Computed values

4H-SiC (space group P63mc), Y on C's site, 4H polytype, quasi-cubic (k) C site, charge +3, Y relaxed off the site, like an interstitial beside a vacancy, no free-carrier scattering, 1e20 defects/cm³; HSE06 (partly with r2SCAN force constants) + T-matrix and Boltzmann transport (remark: the same calculation in r2SCAN missed its lab check on dopants that give free carriers; from a small supercell, whose images affect the defect strongly); mean phonon-defect scattering rate from the mass change alone (2 THz): 0.65 ns⁻¹; mean phonon-defect scattering rate from the mass change alone (3 THz): 4.4 ns⁻¹; mean phonon-defect scattering rate from the mass change alone (4 THz): 24 ns⁻¹; mean phonon-defect scattering rate from the mass change alone (6 THz): 330 ns⁻¹; mean phonon-defect scattering rate from the mass change alone (8 THz): 98 ns⁻¹; mean phonon-defect scattering rate from the mass change alone (12 THz): 69 ns⁻¹